Computed values

According to PBE0-D3(BJ)//ωB97X-D3(BJ), the polar dissociation of an isolated MoO<sub>2</sub>S molecule to MoOS⁺ and O⁻ by electron impact (remark: not checked against measurements) has a thermodynamic threshold energy at 0 K of 12.64 eV.
According to r2SCAN+rVV10//rev-vdW-DF2, the reaction Ru(acac)* → Ru(CH3C(O)CHC(CH2)O)* + H* on Ru(0001) (acac: acetylacetonate) (remark: this method puts whole depositions too far uphill) has an energy of reaction with all species adsorbed separately of -0.91 eV.
According to LDA on r2SCAN+rVV10 geometries, the (10-10) 180° domain wall in wurtzite Zn<sub>0.833</sub>Mg<sub>0.167</sub>O (the zigzag inversion boundary IDB*, one random arrangement of 216 sites) (remark: not checked against measurements) has a γ<sub>DW</sub> of 184 mJ/m² and a mean barrier for uniform one-step translation of the domain wall without kinks or nuclei of 249 mJ/m².
According to r2SCAN + one-dimensional multiphonon theory with HSE06 coupling, Ba on the Hf site in monoclinic HfO<sub>2</sub> (net spin 1 μB at charge -1 and 0 μB at charge -2) (remark: one charge is never the lowest (negative U); the host also self-traps holes; from an extrapolated curve; other routes probably dominate; near or past the s-wave limit, so it only shows fast capture; depends on where the coupling is taken; such values missed their lab check badly, and real capture can be far faster) has a hole capture cross section by direct multiphonon emission at 300 K for the defect in charge state -2 of 2.2e-14 cm².
At the G0W0 from r2SCAN + r2SCAN relaxation energies level, interstitial Ni in anosovite-type Ta<sub>3</sub>N<sub>5</sub> (remark: a lower state may be missing; less sure for a partly filled d or f shell; not converged with the cell's size; not checked against measurements) shows a charge-state transition level (+1/0) referenced to the VBM of 1.69 eV.
According to DFT (r2SCAN), the 12 O atoms (those within 4 Å of the defect) at an O vacancy (charge 0; the missing O was bonded to 2 Ga and 1 Zn; nearest metals Ga at 2.1 Å, Ga at 2.4 Å, Zn at 2.6 Å, In at 3.6 Å and In at 3.6 Å) in low-density amorphous structure of InGaZnO<sub>4</sub> at 4.75 grams per cubic centimetre (remark: not checked against measurements; a learned potential made the glass) has an average initial-state O 1s core-level binding energy shift relative to the same atoms in the defect-free structure of 0.05 eV.
According to a mean-field microkinetic model on RPBE//rev-vdW-DF2 (worse than guessing on published processes), thermal ALD of IrSi on Si-terminated IrSi(011) (axes b < a < c) from Ir(C2H4)2Cp, then Si3H8 (doses: 10 Pa for 2 s then 100 Pa for 10 s, with 5 s purges) (remark: this model missed its lab check; growth from the precursor alone may be false; the model has no sink for the precursor's carbon, so any that stays limits growth; no growth of IrSi; that may be false, as this functional puts deposition too far uphill) has a net GPC (Ir, 100 °C) of 0.00 atoms/nm², a net GPC (Si, 100 °C) of 0.00 atoms/nm², a net GPC (Ir, 200 °C) of 0.00 atoms/nm², a net GPC (Si, 200 °C) of 0.00 atoms/nm², a net GPC (Ir, 400 °C) of 0.00 atoms/nm² and a net GPC (Si, 400 °C) of 0.00 atoms/nm².
According to PW6B95-D3(BJ)//ωB97X-D3(BJ), the gas-phase ligand-exchange reaction Al(CH<sub>3</sub>)<sub>2</sub>Cl + SiH<sub>2</sub>Cl<sub>2</sub> → AlH(CH<sub>3</sub>)Cl + SiHCl<sub>2</sub>CH<sub>3</sub> (remark: not checked against measurements) has an enthalpy of reaction at 298 K of -10.0 kJ/mol.
According to HSE06-D3(BJ)//r2SCAN+rVV10 with a ωB97M-V cluster correction, the reaction Si-H* + MgCp2 → Si-Mg(C5H5)* + CpH (ligand exchange on a hydrogen-ended surface) on Si(111), with one H on each top Si atom (1.15 nm² cell) (remark: not checked against measurements) has an adsorption energy E<sub>ads</sub> of the reactant (negative = exothermic) of -0.46 eV, a ΔE<sub>rxn</sub> (separated reactants → separated products) of 0.55 eV, a pre-desorption reaction energy E<sub>rxn</sub> (vs. separated reactants) of 0.12 eV and a desorption energy of the gaseous byproduct of 0.43 eV.
According to r2SCAN+rVV10, NaCl-type ZnO with Sr substituting 16.7% of the cations (stress-free, one quasi-random Zn40Sr8O48 cell) has an effective coordination number around Zn of 4.8, a mean bond distance of Zn to its bonded neighbours of 2.077 Å, an effective coordination number around Sr of 6.1, a mean bond distance of Sr to its bonded neighbours of 2.469 Å, an effective coordination number around O of 4.4 and a mean bond distance of O to its bonded neighbours of 2.094 Å.
At the DFT (r2SCAN) level, interstitial H complexed with interstitial H in θ-Al<sub>2</sub>O<sub>3</sub> (charge 0, Cs symmetry, local vibrational mode: the highest of 5, mainly a stretch of H-H) shows a change in harmonic vibrational wavenumber upon substituting deuterium for both hydrogen atoms in the defect of -1290.9 cm^-1 and a ν(H)/ν(D) (harmonic, H → D at both defect H atoms) of 1.413.
According to r2SCAN-D4/SMD//B3LYP-D4 with 12 explicit outer waters, the aqueous half-reaction [WO(OH)2(H2O)3]⁺ + H⁺ + e⁻ ⇌ [W(OH)3(H2O)3]⁺ (remark: the method's mean absolute error on like measurements is 0.30 V) has a standard potential E° vs. SHE of -0.99 V.
At the DFT (r2SCAN) level, C on O's site in alpha-quartz SiO2 (P3221) (net spin 1 μB at charge +1 and 2 μB at charge 0, in a metastable form at charge 0) (remark: one charge is never the lowest (negative U); this method missed its lab check) shows a charge-state transition level (+1/0) referenced to the VBM of 4.01 eV and a charge-state transition level (+1/0) under the CBM of 2.60 eV.
According to HSE06-D3(BJ) on r2SCAN+rVV10 geometries, antiparallel bilayer SnSe<sub>2</sub> halfway between the AbC AcB and AbC BaC stackings (at +2% biaxial strain, sites lettered from the bottom, anions in capitals) (remark: not checked against measurements; sensitive to the layer spacing, which this method didn't relax) has an energy referenced to the AbC AcB stacking order of 35.34 meV per unit cell.
According to RPBE//r2SCAN+rVV10, the reaction Zr* + 4 F* + Ga(NMe2)3(g) → ZrF3(NMe2)(g) + GaF(NMe2)2(g) at the added Zr atom (originally bonded to 6 F) on β-ZrF<sub>4</sub>(100) with one added ZrF<sub>4</sub> unit (1.54 nm² cell) (remark: r2SCAN+rVV10 missed its lab check on which materials etch) has an overall reaction energy, normalised to the number of atoms removed of 0.08 eV.
At the scalar-relativistic r2SCAN level, an isolated neutral In–Ir atom pair (lowest electronic state found) shows a gap from the lowest to the next electron configuration found with the atoms 1.8 Å apart of 0.35 eV, a gap from the lowest to the next electron configuration found with the atoms 2 Å apart of 0.63 eV, a gap from the lowest to the next electron configuration found with the atoms 2.2 Å apart of 0.71 eV and a gap from the lowest to the next electron configuration found with the atoms 2.4 Å apart of 0.39 eV.
At the a collision-limit estimate on r2SCAN-D4//PBE0-D3(BJ) level, the gas-phase reaction TaF4I → TaF3I + F (remark: not checked against measurements) shows an upper-bound log10 k(p→∞) at 200 °C, with k in s⁻¹ of -45.4, an upper-bound log10 k(p→∞) at 300 °C, with k in s⁻¹ of -34.4 and an upper-bound log10 k(p→∞) at 400 °C, with k in s⁻¹ of -26.6.
According to hybrid DFT (HSE06), an O vacancy near the interface of monoclinic-phase HfO<sub>2</sub>(001) on an amorphous SiO<sub>2</sub> layer (0.6 Å into the amorphous SiO2 from interface 1, at a site bonded to 1 Hf + 1 Si, Fermi level at the VBM of monoclinic HfO2, against O2 molecules) (remark: one site in one model; not checked against measurements) has an E^f (q = +2) of -3.00 eV, an E^f (q = +1) of 1.87 eV, an E^f (q = 0) of 5.25 eV, an E^f (q = -1) of 10.80 eV and an E^f (q = -2) of 16.74 eV.
At the HSE06 on r2SCAN+rVV10 geometries level, t-Hf<sub>0.5</sub>Zr<sub>0.5</sub>O<sub>2</sub> (P42/nmc) (clamped to the polar phase's (001) plane at -3% biaxial strain, in its own lowest orientation, one quasi-random Hf16Zr16O64 cell) (remark: not checked against measurements) shows a calculated bandgap of 5.92 eV.
At the rev-vdW-DF2 level, the reaction Mo(N(CH3)2)* + H* → Mo* + HN(CH3)2* on Mo(110) (remark: this method missed its lab check; the saddle is only one stage's, and another may be higher; DFT didn't follow the whole path) shows an activation barrier from reactants adsorbed at infinite separation of 1.25 eV.
According to DFT (r2SCAN), Mn on Al's site at the top of the slip by [001] on (110) in RuAl (Pm-3m) (remark: this method probably overstates the magnetism) has a QTAIM charge of Mn in the site adjacent to the fault plane of 0.64 e, a distance between manganese and its closest atom, for Mn on the site nearest the fault plane of 2.46 Å, a manganese Bader net charge away from the fault (bulk-like site) of 0.73 e and a nearest-neighbor distance of Mn far from the fault of 2.567 Å.
According to DFT (PBEsol), Ba<sub>3</sub>Ge<sub>2</sub>N<sub>2</sub> (P2<sub>1</sub>/m) (r2SCAN structure, axes b < a < c) (remark: without dispersion, so weakly bound layers or chains may lie too far apart) has a resistivity times electron mean free path (same λ for all states, from the directional mean of the conductivity) of 56.6 ×10⁻¹⁶ Ω m².
At the r2SCAN-D4//ωB97X-D3(BJ) level, the gas-phase dissociative ionization e⁻ + TaCl(OMe) → TaCl + OCH3⁺ (rearranged) + 2 e⁻ (remark: not checked against measurements; a ground state's spin is unsure) shows a thermodynamic threshold energy at 0 K of 13.00 eV.
According to PBEsol (partly with r2SCAN force constants) + T-matrix and Boltzmann transport, Rh on the In site in bixbyite In<sub>2</sub>O<sub>3</sub> (S6-symmetric In site, neutral, 1e20 defects/cm³) (remark: the same calculation in r2SCAN missed its lab check) has a relative decrease in lattice thermal conductivity κ<sub>L</sub> at 300 K of 4.0 % and an excess thermal resistivity at 300 K of 3.3 m K/kW.